Computed values

[HSE06] extra Cl atom at an interstitial site in an m-ZrO2(010) stack between TiN(001) electrodes, O-enriched by 5.5 per nm², interface 1, 2.3 Å from the electrode's surface plane, 9.2×10¹³ /cm² (remark: one site in one model; not checked against measurements): formation energy with the electron reservoir at the electrode Fermi level and Cl2 molecules as the atomic reservoir = 0.44 eV